Computed values

| compound | symmetry | functional | volume [Å³ per atom] |
|---|---|---|---|
| monoclinic NiC₂N₂Se₂ | C2/m, No. 12 | BEEF-vdW | 19.4 |